DFT results

Formula & Case & Method & Remark & Result \\
\hline
the aqueous oxidation of the Si-H bond of Si(OH)F2-H by HO2⁻ & 3 further explicit waters, etchant at 1 mol/L, multistep oxidation & r2SCAN-D4/SMD//B3LYP-D4 & this method missed its lab check & ΔG of the reactant complex vs. separated reactants (25 °C) -30.8 kJ/mol; free energy of the adduct intermediate relative to the isolated reactants at 25 °C -45.7 kJ/mol; Gibbs free energy of TS2 (H–O formation, Si–H and O–O cleavage, H transfer) relative to the separated reactants at 25 °C -25.0 kJ/mol; ΔG(separated reactants → product complex) at 25 °C -490.3 kJ/mol \\
AlN(0001), with NH2 on three in four of the top Al atoms and NH3 on the rest & acetic acid adsorbed, 1.00 nm² cell & optB88-vdW//r2SCAN+rVV10 & not checked against measurements; the polar slab has an unscreened field & ΔE$_{ads}$ for the molecularly adsorbed state (negative = stable) -0.61 eV \\